crystal	space group	system	functional	result
Fe<sub>2</sub>CoPtNi<sub>8</sub>	Amm2	ε_[001] = -1.2%, uniaxial	DFT (PBEsol)	d<sub>max</sub> from Pt to its first coordination shell 2.541 angstrom; ⟨ε<sub>⊥</sub>⟩ 0.361 %
PtAu	R-3m	-	r2SCAN meta-GGA	mean atomic volume 16 Å³ per atom